r²SCAN+rVV10 predicts that single niobium adatom on a suspended pristine graphene membrane (relaxed adsorption geometry) has a Bader partial charge of niobium of 0.61 e and a shortest Nb–C interatomic distance of 2.37 Å.